First-principles data

SiClI3/CoSi(100) with mixed Co/Si termination by detailed balance with unit sticking on r²SCAN+rVV10//rev-vdW-DF2 (remark: the same calculation in rev-vdW-DF2 missed its lab check on binding energies; an adsorbate has partly split; the slab's lower magnetic state isn't used) → log10 of the desorption rate constant in s⁻¹ at 200 °C -14.5, log10 of the desorption rate constant in s⁻¹ at 300 °C -9.0, log10 of the desorption rate constant in s⁻¹ at 400 °C -5.2
SiBrCl3 adspecies on the Si termination of NbSi2(10-12) by detailed balance with unit sticking on r²SCAN+rVV10//rev-vdW-DF2 (remark: the same calculation in rev-vdW-DF2 missed its lab check on binding energies) → log10 of the desorption rate constant in s⁻¹ at 200 °C 12.5, log10 of the desorption rate constant in s⁻¹ at 300 °C 13.1, log10 of the desorption rate constant in s⁻¹ at 400 °C 13.5